First-principles data

bixbyite indium(III) oxide (space group Ia-3), complex of O-site N and O-site N (NO–NO), charge +1, spin 1/2, about C2 symmetry, nucleus: N with 1 N at 1.40 Å and 3 In at 2.22 to 2.30 Å, part of the defect and with the most spin, mean of 2 alike by HSE06 hybrid DFT -> principal ¹⁴N hyperfine value (smallest in size) -3.84 MHz, principal ¹⁴N hyperfine value (middle in size) -5.93 MHz, principal ¹⁴N hyperfine value (largest in size) 63.8 MHz, core-polarization part of the isotropic ¹⁴N hyperfine coupling -23.3 MHz
CH3O adlayer on the Si-terminated (10-11) surface of hexagonal MoSi2, 1.07 nm² cell by r2SCAN+rVV10//rev-vdW-DF2 (remark: not checked against measurements; the surface itself rearranges; may be far too high, as forms that rebuild the surface were set aside) -> mean formation energy per adsorbate (11.2 per nm², against CH4(g), H2O(g) and H2(g)) 0.31 eV, mean formation energy per adsorbate (12.2 per nm², against CH4(g), H2O(g) and H2(g)) 0.44 eV, mean formation energy per adsorbate (14.1 per nm², against CH4(g), H2O(g) and H2(g)) 0.67 eV
CHC adsorbed on the Mo(110) surface precovered with 14.3 × 10^14 O atoms/cm², 1.12 nm² cell by rev-vdW-DF2 (remark: the surface itself rearranges; the layer rearranges into a higher form than its reference, and a lower one may exist; the search may have missed a lower arrangement of the layer) -> net Bader charge on the adsorbate -0.68 e, work function change on adsorption -0.98 eV, highest harmonic wavenumber of the adsorbate 3173 cm-1
Co segregated at the Σ9 (114)[1-10] symmetric tilt grain boundary in bcc W, substituting for W 1.4 Å from the boundary plane, one solute atom per 0.85 nm² by r2SCAN meta-GGA (remark: this method missed its lab check) -> segregation energy from a substitutional site in bulk W (negative if bound) -0.69 eV